Calculated properties

formula; case; functional; remark; initial-state Si 2p BE with the defect minus that without it, for one atom 3.6 Å from the defect center [eV]; initial-state O 1s BE with the defect minus that without it, for one atom 3.7 Å from the defect center [eV]; initial-state Si 2p BE with the defect minus that without it, for one atom 3.7 Å from the defect center [eV]; defect-induced ΔE_B(Si 2p) (initial state, averaged over 3 atoms 3.9 Å from the defect center) [eV]; initial-state Si 2p BE with the defect minus that without it, for one atom 4.0 Å from the defect center [eV]; initial-state Si 2p BE with the defect minus that without it, for one atom 4.1 Å from the defect center [eV]
(001) silicon with a nitrided SiO₂ dielectric; "Si dangling bond (backed by three Si, a model of the Pb1 centre) (charge 0; spin moment 1 μB; 0.6 Å into the Si from the interface; nearest its centre are Si at 0.0 Å, Si at 2.3 Å and Si at 2.3 Å) in a stack"; PBEsol on HSE06 geometries; "atoms' shifts narrowly missed their lab check; one small model of the interface"; 0.02; 0.00; 0.04; 0.00; 0.00; -0.01